formula & symmetry & case & theory & remark & result \\
\hline
sapphire (Al$_{2}$O$_{3}$) & - & C-C pair ($\mathrm{C_{Al}}$–$\mathrm{C_{Al}}$) & r²SCAN & the host may rearrange around C_Al–C_Al(0); C_Al–C_Al(0) may not be converged & metastable transition level above valence band (+1/0) 0.54 eV; metastable transition level above valence band (0/-1) 4.75 eV \\
monoclinic HfO$_{2}$ & P2$_{1}$/c & C-for-O substitution ($\mathrm{C_{O}}$) & PBE0 & - & metastable transition level above valence band (+3/+2) 3.33 eV; metastable transition level above valence band (+2/+1) 3.17 eV; metastable transition level above valence band (+1/0) 3.48 eV; metastable transition level above valence band (0/-1) 3.24 eV; metastable transition level above valence band (-1/-2) 3.36 eV \\
A-type La$_{2}$O$_{3}$ & - & vacancy-Si pair ($\mathrm{V_{La}}$–$\mathrm{Si_{La}}$) & HSE & the host may rearrange around Si_La–v_La(-4); Si_La–v_La(-4) may not be converged; Si_La–v_La can rearrange into a lower defect & metastable transition level above valence band (-3/-4) 4.60 eV; metastable transition level below conduction band (-3/-4) 0.71 eV \\
monoclinic ZrO$_{2}$ & P2$_{1}$/c & Mg-La pair ($\mathrm{Mg_{Zr}}$–$\mathrm{La_{Zr}}$) & HSE & the host may rearrange around La_Zr–Mg_Zr(-1) & metastable transition level above valence band (-1/-2) 1.99 eV; metastable transition level below conduction band (-1/-2) 3.22 eV \\
HfZrO4 & Pc & vacancy of Hf next to a vacancy of O, an ordered alloy & r²SCAN & - & metastable transition level above valence band (-1/-2) 0.62 eV \\